First-principles data

DFT (r2SCAN) run on Fr2C2O4·H2O (C2/c, no. 15) finished: electrons per atom (filled shells, H 1s) = 0.4, band centre from the valence band top (filled shells, H 1s) = -7.40 eV, electrons per atom (filled shells, C 2p) = 1.9, band centre from the valence band top (filled shells, C 2p) = -6.11 eV, electrons per atom (filled shells, O 2p) = 4.8, band centre from the valence band top (filled shells, O 2p) = -3.15 eV
r²SCAN shifted to the HSE06 gap run on CaB12C2 (Imma) finished: refractive index at long wavelengths = 2.73, electronic permittivity = 7.45, refractive index at 589 nm = 2.84, birefringence at long wavelengths = 0.061, birefringence at 589 nm = 0.075, onset of direct absorption at 1 per μm = 3.53 eV
DFT (r2SCAN) run on CrNpO4(OH)2 (P-1, no. 2) finished: net magnetic moment = 0.30 μB per atom
DFT (r2SCAN) run on Ti2TaP2 (P4/mbm) finished: plasma frequency = 3.91 eV, rms Fermi velocity = 3.93 ×10⁵ m/s, resistivity times mean free path = 13.9 ×10⁻¹⁶ Ω m², lowest plasma frequency = 3.25 eV, highest plasma frequency = 4.21 eV, resistivity times mean free path along best axis = 12.9 ×10⁻¹⁶ Ω m²
DFT (r2SCAN) run on Pr3Si2O8Cl (C2/c) finished: nearest neighbours (Si–O) = 1.62 Å, nearest neighbours (Pr–O) = 2.45 Å, nearest neighbours (Pr–Cl) = 2.89 Å
r²SCAN+rVV10 run on CsDySnI6 (P312, no. 149) finished: nearest neighbours (Dy–I) = 3.03 Å, nearest neighbours (Sn–I) = 3.16 Å, nearest neighbours (Cs–I) = 3.75 Å
DFT (r2SCAN) run on ScGe3 (Pm-3m, no. 221) finished: electrons per atom (filled shells, Sc 3d) = 2.0, band centre from the Fermi level (filled shells, Sc 3d) = -2.92 eV, electrons per atom (filled shells, Ge 4s) = 1.6, band centre from the Fermi level (filled shells, Ge 4s) = -8.30 eV, electrons per atom (filled shells, Ge 4p) = 2.6, band centre from the Fermi level (filled shells, Ge 4p) = -4.00 eV
r²SCAN+rVV10 run on C14H17N3O4 (P-1, no. 2) finished: mean Bader basin volume (C) = 8.8 Å³, mean Bader basin volume (H) = 5.8 Å³, mean Bader basin volume (O) = 15.6 Å³, mean Bader basin volume (N) = 14.8 Å³
r²SCAN+rVV10 run on Ca3Al2Sb4 (C2/c, no. 15) finished: electron density of states mass = 0.89 m_e, effective density of conduction states at 300 K = 2.1e+19 per cm³, distance to the next conduction band = 0.03 eV, hole mass = 0.26 m_e, hole density of states mass = 0.28 m_e, effective density of valence states at 300 K = 3.8e+18 per cm³
DFT (r2SCAN) run on FeCo14Ir (Amm2, no. 38) finished: states at the Fermi level = 0.66 per eV per atom
r²SCAN+rVV10 run on CaSn2Cl6 (P21/c, no. 14) finished: nearest neighbours (Sn–Cl) = 2.65 Å, nearest neighbours (Ca–Cl) = 2.74 Å
DFT (r2SCAN) run on BaIn4Sn2 (Cmmm, no. 65) finished: interband ε2 (0.5 eV) = 86, interband ε2 (0.75 eV) = 55, interband ε2 (1 eV) = 60, interband ε2 (1.25 eV) = 50, interband ε2 (1.5 eV) = 36, interband ε2 (2 eV) = 26